{"formula": "amorphous InGaZnO4 quenched at 3 K/ps", "case": "O atom (neighbours Ga at 1.90 Å (which has 4 O), Zn at 1.99 Å (4 O), Zn at 2.19 Å (5 O), In at 2.25 Å (6 O)), defect-free, melt-quenched sample 2", "xc": "LAK ΔSCF on r2SCAN geometries", "remark": "not checked against measurements; a learned potential made the glass", "core-electron binding energy shift ΔCEBE of O 1s from the O mean in the defect-free film [eV]": 0.46}
{"formula": "O-enriched TiN(001)/monoclinic HfO2(010)/TiN(001) heterostructure (O excess of 3.7 nm⁻²)", "case": "O atom (bonded to 1 H at 0.97 Å, 1 Ti at 2.05 Å and 1 Hf at 2.06 Å; bonded to the added H; 2.0 Å into the monoclinic HfO2(010) from the electrode's outer plane) at interstitial H (2.2 Å into the monoclinic HfO2(010) from the electrode's outer plane) in a stack", "xc": "LAK ΔSCF on r2SCAN geometries", "remark": "atoms' shifts narrowly missed their lab check; one small model of the interface; the shift's zero is unsure by a few tenths of an eV", "oxygen 1s core-electron binding energy relative to its average between 3 and 5.5 Å from the metal in defect-free monoclinic HfO2(010) [eV]": 1.19}
{"formula": "Si0.5Ge0.5(100)-2×1 with 1 ML of H (one on every dimer atom)", "case": "O atom (in C2H5O2; bonded to C, and to Si of the surface) of reacted acetic acid (turned into C2H5O2 (with H from the slab, on Si)), coverage = 0.82/nm2", "xc": "PBEsol ΔSCF on r2SCAN+rVV10 geometries", "remark": "not checked against measurements; one random arrangement of the alloy; other products may be lower", "chemical shift ΔE_b of the oxygen 1s binding energy relative to oxygen bonded to carbon in AcOH vapour [eV]": -1.80}
{"formula": "diamond cubic Si", "sg": "Fd-3m", "case": "substitutional Te impurity adjacent to an O interstitial, charge 0, atom: O with 2 Si at 1.60 to 1.63 Å, part of the defect", "xc": "PBEsol ΔSCF on r2SCAN geometries", "remark": "such values missed their lab check; one k-point can split like atoms by about 0.3 eV; less sure, as charge may have moved towards the hole", "ΔE_B(O 1s) relative to O_i (q = 0) [eV]": 0.37}